First-principles data

r2SCAN predicts that matlockite-type SrFI (with the lattice vectors of BaFI) has a mean distance from the Sr site to its 4 nearest neighbours of 2.594 Å.